Simulation summary

PBE0@PBE gives wurtzite LiF a computed bandgap of 10.65 eV. Experimentally, LiF (Fm-3m) has a band gap of 13.6 eV (direct).

DFT-PBE gives rock-salt ScN [Fm-3m] (+1.2% uniaxial strain along [110]) a computed bandgap of 0.00 eV. Experiment gives unstrained ScN (Fm-3m) a band gap of 0.9 eV.

DFT (LDA) predicts that GeBiSbTe4 [R-3m] (at 4 GPa) has a computed bandgap of 0.00 eV. In the lab, GeBiSbTe4 (trigonal, R-3m) at ambient pressure shows a band gap of 0.2 eV.

PBEsol+SOC predicts that purple plague (Al2Au) (ε_[001] = -0.75%, uniaxial) has a computed bandgap of 0.00 eV. In the lab, unstrained Al2Au (Fm-3m) shows a band gap of 0 eV (a metal, no gap).

DFT (LDA) gives Sb2O5 [P21/c] ((100) in-plane biaxial strain of +1.6%) a computed bandgap of 0.23 eV. When Sb2O5 (phase not stated) is measured, the band gap is 3.0 eV (anodic passive film on the metal).

DFT-PBE predicts that ordered Sn0.5Ge0.2Si0.3 [R3m] (ε_[0001] = +3%, uniaxial) has a computed bandgap of 0.00 eV.

PBE0 gives TaScO4 [Cmmm] (biaxially strained by -3.6% in the (001) plane, cell otherwise fixed) a computed bandgap of 4.97 eV.

HSE06@PBE predicts that SnC [P63mc] has a computed bandgap of 1.66 eV.

DFT-PBEsol gives VCr2Te4 [C2/m] ((001) in-plane biaxial strain of -3%) a computed bandgap of 0.00 eV.

DFT-r2SCAN gives NbTa2TiC4 [C2/m] (ε_[100] = +2%, uniaxial) a computed bandgap of 0.00 eV.

HSE06@PBE gives ordered In0.75Al0.125Ga0.125S [Amm2] ((010) in-plane biaxial strain of +2.4%) a computed bandgap of 1.34 eV.

DFT-r2SCAN predicts that Ge2C3 [R3m] (-1% biaxial strain in the (0001) plane) has a computed bandgap of 0.00 eV.